TaW2N3 (space group Amm2) was studied in revPBE, where its average DOS within approximately ±0.2 eV of the Fermi level equals 0.446 states/eV per atom.

Within AM05, Ge2SnTiO6 (space group P4/mmm) (remark: without LO-TO splitting) is found to have a top zone-centre optical mode of 807 1/cm.

Hg (space group P6/mmm) (uniaxial strain ε = -0.8% along [0001]) was studied in r²SCAN, where its average strain perpendicular to the loading direction equals 0.196 %.

Within GGA-PBE, zinc-blende InSb (space group F-43m) (+1% biaxial strain in the (111) plane) is found to have a strain energy per atom of 1.713 meV per atom and an average of the two in-plane principal stresses (tension taken as positive) of 0.753 GPa.

Within GGA-PBE, SrGeMoO6 (space group P312) ((11-20) plane strained biaxially by -2.25%) is found to have a strain energy per atom of 6.027 meV per atom and an average of the two in-plane principal stresses (tension taken as positive) of -3.018 GPa.

FeV2O6 (space group C2/m) was studied in GGA-PBEsol, where its average DOS within approximately ±0.2 eV of the Fermi level equals 0.479 states/eV per atom, its spin polarisation near the Fermi level equals -99.97 % and its largest atomic spin magnetic moment equals 3.294 μ_B.

Within GGA-PBE, Al4P2AsSb (space group R3m) is found to have a ρ of 3.215 g cm⁻³, a mean nearest-neighbour distance of 2.439 angstrom, a unit-cell parameter a of 4.054 angstrom, a unit cell dimension c of 39.90 angstrom and an average nearest-neighbor distance at the 4-coordinate Al site of 2.490 angstrom.

Within mBJ, YF3 (space group Fm-3m) is found to have a calculated band gap E_g of 6.8 eV.

Within LDA, WTaSi4 (space group Pmma) is found to have an average DOS within approximately ±0.4 eV of the Fermi level of 0.506 states/eV per atom.

Within GGA-PBEsol, Ba3SnNb2O9 (space group P-3m1) is found to have an average volume per atom of 15 Å³ per atom.

Au3Ag5 (space group Pm) (+2% strain along the [100] axis, no transverse cell relaxation) was studied in EAM (force field), where its strain energy per atom equals 2.823 meV per atom and its applied uniaxial stress (σ > 0 for tension) equals 2.561 GPa.

CaCdPb (space group P-62m) was studied in GGA-PBEsol, where its average volume per atom equals 27 Å³ per atom.